First-principles data

two-step thermal ALD of IrSi on the Si termination of IrSi(011) (axis convention b < a < c) with the Ir(CH2CHCH2)(CO)3 half-cycle followed by the SiH3N(CH3)2 half-cycle (doses: 10 Pa for 2 s then 100 Pa for 10 s, with 5 s purges) was studied in a mean-field microkinetic model on RPBE//rev-vdW-DF2 (worse than guessing on published processes) (remark: this model missed its lab check; growth from the precursor alone may be false; the model has no sink for the precursor's carbon, so any that stays limits growth; unlimited, CVD-like growth from an endless supply of gas, with solid C favoured; the amount may depend on the film's assumed reach), where its net number of Ir atoms deposited per unit area per cycle at 300 °C equals 11 atoms/nm² and its net number of Si atoms deposited per unit area per cycle at 300 °C equals 15 atoms/nm².

thermal ALD of Ir on Ir(111) from Ir(acac)(CO)2, then chd (doses: 10 Pa for 2 s then 100 Pa for 10 s, with 5 s purges, acac: acetylacetonate, chd: 1,3-cyclohexadiene) was studied in a mean-field microkinetic model on rev-vdW-DF2 (worse than guessing on published processes) (remark: this model missed its lab check; the model has no sink for the precursor's carbon, so any that stays limits growth; no growth of Ir, with solid C favoured; that may be false, as this functional puts deposition too far uphill; not yet steady), where its net number of Ir atoms deposited per unit area per cycle at 400 °C equals 0.00 atoms/nm².